Computed values

compound & space group & system & method & calculated band gap [eV] \\
\hline
CeCs$_2$IBr$_5$ & Cm & - & DD-r2SCANH & 3.1 \\
(001) Pt$_4$Co$_3$Fe$_2$ surface & C2/m & 7.5 Å film & DFT (LDA) & 0.0 \\
(110) PdCoLaP$_2$ surface & P4/nmm & 6.2 Å film & DFT-HSE06 & 0.0 \\
GaCu$_2$AuMg$_4$ & C2/m & - & HISS & 0.0 \\
HfZr2N & C2/m & - & OFR2 & 0.0 \\
(110) Zn$_2$PtTa surface & P4mm & 6.0 Å film & vdW-DF3-opt1 & 0.0 \\
(11-20) Nb$_2$BAs surface & P6$_3$/mmc & 8.4 Å film & DFT-PBEsol & 0.0 \\
Au$_5$Ag$_3$Ca$_2$P$_4$ & Pm & - & DFT-PBEsol & 0.0 \\
(010) Sn$_2$AgAu$_3$ surface & Cmcm & 7.6 Å film & DFT-HSE06 & 0.0 \\
NaLaSe2 & R-3m & - & DFT-HSE06 & 2.9 \\
(100) Ag$_2$Cs$_3$Cl$_3$Br$_2$ surface & I4/mmm & 7.7 Å film & DFT (LDA) & 2.2 \\
BaCuBi & I41md & (110) surface, 8.3 Å film & HISS & 0.9 \\
(11-20) MoTi$_3$C$_4$ surface & R-3m & 7.6 Å film & HSEsol & 0.0 \\
TiPt7 & I4/mmm & (100) surface, 9.7 Å film & DFT (LDA) & 0.0 \\
Co2Al3 & I4/mmm & (001) surface, 14.1 Å film & DFT-HSE06 & 0.0 \\
SnAlIrCd & Cmc2$_1$ & - & DFT-PBEsol & 0.0 \\
In$_3$Se$_2$ & C2/m & - & mBEEF & 0.0 \\
NaAuO$_2$ (sodium aurate) & Cmcm & (100) slab, 5.4 Å film & HISS & 3.1 \\
ZrIn$_2$I$_6$ & R-3 & atomically thin sheet, 4 layers & DFT-HSE06 & 2.0 \\
Ag$_2$GeS$_2$Te & Cmc2$_1$ & - & DFT-PBEsol & 0.3 \\
(001) Rb$_2$Te$_5$ surface & C2/m & 5.1 Å film & DFT-HSE06 & 1.3 \\
FeNi5 & P4/mmm & (110) surface, 10.4 Å film & DFT-HSE06 & 0.0 \\
CsCl-type LuCd & Pm-3m & (110) surface, 12.8 Å film & DFT-HSE06 & 0.0 \\
NbO (niobium(II) oxide) & - & slab cut parallel to the (110) plane, about 10 Å thick, with W for the outermost Nb & DFT (LDA) & 0.0 \\